Calculated properties

Cl10FeGd6 [P-1] / r²SCAN+rVV10 / conduction-band effective mass 40.00 m0
K4PaNb3O12 [Im-3m] / r²SCAN / conduction-band effective mass 0.71 m0
Cl6KNaRu [P-31c] / r²SCAN+rVV10 / conduction-band effective mass 30.00 m0
RbLaPo2 [R-3m] / r²SCAN+rVV10 / conduction-band effective mass 0.58 m0
BiMgIrO6 [P-31c] / r²SCAN / conduction-band effective mass 1.10 m0
CsY(SeO3)Cl2 [P21/c] / r²SCAN+rVV10 / conduction-band effective mass 5.60 m0
MgMn5O8 [I-4m2] / r²SCAN+U / conduction-band effective mass 1.40 m0
ordered Sr0.5Ca0.5S3 [C2] / r²SCAN / conduction-band effective mass 1.00 m0